DFT (r2SCAN) predicts that an O vacancy near the interface of amorphous Al2O3 on amorphous In3GaZn2O8 (2.2 Å into the amorphous Al2O3 from interface 1) (remark: one site in one model; one charge is only metastable; the same calculation in HSE06 missed its lab check) has a transition level above valence band of amorphous In3GaZn2O8 (+1/0) of 1.78 eV.
DFT (r2SCAN) gives V_O–S complex near the a-HfO$_{2}$/a-In$_{3}$GaZn$_{2}$O$_{8}$ interface (in the amorphous In$_{3}$GaZn$_{2}$O$_{8}$, 0.5 Å away from interface 1) (remark: one site in one model; one charge is only metastable; the glass itself may hold the carrier; the same calculation in HSE06 missed its lab check) a transition level above valence band of amorphous In3GaZn2O8 (+1/0) of -0.27 eV.